Q: What does r2SCAN+rVV10 give for Zn2TeSe [Cm]?
A: The bulk modulus is 59 GPa.

Q: What does r2SCAN meta-GGA give for Mn₄Ti₃P₄ [No. 71]?
A: The bulk modulus is 128 GPa.

Q: What does r2SCAN meta-GGA give for AlNi₇Ca₂P₃ [No. 119]?
A: The bulk modulus is 141 GPa.

Q: What does r2SCAN meta-GGA give for Fe₃Sm₂Si₅ [No. 128]?
A: The bulk modulus is 124 GPa.

Q: What does r2SCAN meta-GGA give for Rh₆Y₂Si [No. 225]?
A: The bulk modulus is 176 GPa.

Q: What does r2SCAN meta-GGA give for BaRhP [P213]?
A: The bulk modulus is 88 GPa.

Task: estimate the r2SCAN meta-GGA result for Zn₅Cu₃ [No. 123].
Answer: bulk modulus 124 GPa

Task: estimate the r2SCAN meta-GGA result for AlGaRu₂ [No. 123].
Answer: bulk modulus 226 GPa

Task: estimate the r2SCAN meta-GGA result for Os₃Ba₅O₁₅Cl [No. 185].
Answer: bulk modulus 56 GPa

Q: What does r2SCAN meta-GGA give for Al₃Zr₁₂Hf [No. 123]?
A: The bulk modulus is 98 GPa.

Task: estimate the r2SCAN meta-GGA result for maldonite (BiAu₂).
Answer: bulk modulus 111 GPa

Q: What does r2SCAN meta-GGA give for Ir₂RhNi [No. 25]?
A: The bulk modulus is 303 GPa.